DFT results

## Ni(100)–1L-Bi₂Se₃ interface
r2SCAN+rVV10 with HSE06 band edges results
remark: the sheet didn't stay whole; this method failed a lab check: a barrier's change between two contacts, against spectra
Schottky barrier to the valence band: 1.507 eV

## Mo(110)/Ti-terminated PbTiO₃(100) (tetragonal perovskite type) interface
r2SCAN+rVV10 results
remark: this method failed its lab check
separation work: 2.26 J m⁻²
min(W_sep, 2γ_metal): 2.26 J m⁻²
contact angle (CA): 109 degrees